DFT results

| Crystal | Symmetry | Case | Theory | Remark | Result |
|---|---|---|---|---|---|
| SrCa4Mg | - | slab cut parallel to the (110) plane, thickness: approx. 8 Å, indexing: ordered cell, substitution: Cd for outermost Ca | DFT-PBEsol | - | density of states within about 0.2 eV of the Fermi level 0.890 states/eV per atom |
| LaPdNiGe2 | P4/nmm, no. 129 | - | SOGGA | - | density of states within about 0.2 eV of the Fermi level 0.600 states/eV per atom |
| Ti2Sn | I4/mmm, no. 139 | (001) surface plane, 9.0-Å-thick slab | BEEF-vdW | - | density of states within about 0.2 eV of the Fermi level 2.388 states/eV per atom |
| Ag5SF4 | I4/m, no. 87 | (110) surface plane, 11.0-Å-thick slab | DFT-HSE06 | - | density of states within about 0.2 eV of the Fermi level 0.224 states/eV per atom |
| CaAlSi | I41md, no. 109 | - | DFT (LDA) | - | density of states within about 0.2 eV of the Fermi level 0.358 states/eV per atom |
| CaPtAuAl2 | P4/nmm, no. 129 | - | HISS+SOC | - | density of states within about 0.2 eV of the Fermi level 0.405 states/eV per atom |
| Zr2Sn | P63/mmc, no. 194 | - | MS-B86bl | doubtful | density of states within about 0.2 eV of the Fermi level 0.366 states/eV per atom |
| La2Au4Ag3 | - | slab cut parallel to the (001) plane, thickness: approx. 7 Å, indexing: ordered cell, substitution: Pt for outermost Au | vdW-DF3-opt1 | doubtful | density of states within about 0.2 eV of the Fermi level 0.524 states/eV per atom |
| MnFe3Ni | R3m, no. 160 | (11-20) surface plane, 4.8-Å-thick slab | HSE12s | - | density of states within about 0.2 eV of the Fermi level 0.203 states/eV per atom; spin polarisation near the Fermi level 9.71 %; largest spin moment on one atom 4.185 μB |
| CaZnIn4 | - | slab cut parallel to the (110) plane, thickness t ≈ 13 Å (ordered-cell indices) | DFT-PBEsol | - | density of states within about 0.2 eV of the Fermi level 0.400 states/eV per atom |
| Ga2AlNAs2 | Cm, no. 8 | - | r²SCAN+SOC | - | density of states within about 0.2 eV of the Fermi level 0.018 states/eV per atom |
| Ti2WRu | P4/mmm, no. 123 | (110) surface plane, 10.9-Å-thick slab | DFT-r2SCAN | - | density of states within about 0.2 eV of the Fermi level 1.089 states/eV per atom |
| Hf2Ta3 | - | slab cut parallel to the (001) plane, slab thickness ca. 9 Å, Miller indices {433} referred to the underlying cubic lattice | DFT-HSE06 | - | density of states within about 0.2 eV of the Fermi level 0.769 states/eV per atom |
| TaSn | P213, no. 198 | (001) surface plane, 13.5-Å-thick slab | DFT (LDA) | - | density of states within about 0.2 eV of the Fermi level 0.514 states/eV per atom |
| TiMo2Al | F-43m | (110) surface, 4.4 Å film | r²SCAN+rVV10 | - | density of states within about 0.2 eV of the Fermi level 1.028 states/eV per atom |
| Ti3MoAl2 | P-3m1, no. 164 | - | DFT-PBEsol | - | density of states within about 0.2 eV of the Fermi level 0.448 states/eV per atom |
| Pt2Ni2Cu5Al | C2, no. 5 | (100) surface plane, 8.4-Å-thick slab | DFT-r2SCAN | - | density of states within about 0.2 eV of the Fermi level 0.548 states/eV per atom |
| ZrPdAg | P63/mmc | - | DFT-PBEsol | - | density of states within about 0.2 eV of the Fermi level 0.672 states/eV per atom; shear modulus (Hill average) 31.19 GPa; Young's modulus (Hill average) 87.42 GPa; elastic constant C11 192.3 GPa; elastic constant C12 142.3 GPa; elastic constant C13 113.7 GPa |
| MnFe3 | P63/mmc | (0001) surface, 5.8 Å film | DFT-r2SCAN | - | density of states within about 0.2 eV of the Fermi level 0.746 states/eV per atom; spin polarisation near the Fermi level -69.47 %; largest spin moment on one atom 3.976 μB |
| PtNiO2 | - | slab cut parallel to the (11-20) plane, thickness: approx. 7 Å, indexing: ordered cell, substitution: Hg for outermost Ni | DFT-PBEsol | - | density of states within about 0.2 eV of the Fermi level 0.386 states/eV per atom |
| ordered Hf0.4Zr0.6N | I4/mmm, no. 139 | - | DFT-HSE06 | - | density of states within about 0.2 eV of the Fermi level 0.279 states/eV per atom |
| Sc4Pd2Al | R-3m, no. 166 | (0001) surface plane, 7.3-Å-thick slab | DFT-HSE06 | - | density of states within about 0.2 eV of the Fermi level 0.584 states/eV per atom |
| TiV4Cr | C2/m, no. 12 | (010) surface plane, 10.4-Å-thick slab | DFT-HSE06 | - | density of states within about 0.2 eV of the Fermi level 0.818 states/eV per atom |
| Mg3YCu3 | P63/m | (0001) surface, 4.4 Å film | DFT-r2SCAN | - | density of states within about 0.2 eV of the Fermi level 0.665 states/eV per atom |